First-principles data

At the Tersoff (force field) level, ZnO (strained +3% in shear between [1-100] and [11-20]) shows a lowest zone-center optical phonon frequency (negative if imaginary) of 118.0 cm-1. At the r²SCAN level, bcc Na shows a calculated bandgap energy of 0.00 eV. Measurements on it find a band gap of 0 eV (bcc, a metal, no gap). At the r²SCAN level, In₃BAl₂Sb₆ in Pmm2, #25 shows a lowest zone-center optical phonon frequency (negative if imaginary) of 37.07 cm-1. According to HSE06, Ag₂ZnGeS₃Se in Cm, #8 has a volume of 22.5 Å^3/atom. At the HSE06 level, Ag3Ga2 in P-3m1 shows a formation enthalpy of 0.03 eV atom⁻¹. At the PBEsol on HSE06 bands + SOC level, BaTiN₂ in P4/nmm, #129 shows an isotropic average of the electron mobility at T = 300 K of 125.4 cm2/V·s, an electron mobility (⊥ c, 300 K) of 188.1 cm2/V·s, a directionally averaged hole mobility at 300 K of 20.79 cm2/V·s, a μh,ab (300 K) of 31.12 cm2/V·s and a μh (∥ c, 300 K) of 0.114 cm2/V·s. At the r2SCAN+rVV10 level, NiPtGeO₆ in Cm, #8 shows an electron effective mass of 1.78 m_0. According to PBEsol on HSE06 bands + SOC, 1T-HfS₂ in P-3m1, #164 (strained +3.6% in shear between [1-100] and [11-20]) has an isotropic average of the electron mobility at T = 300 K of 35.06 cm2/V·s and a directionally averaged hole mobility at 300 K of 22.16 cm2/V·s.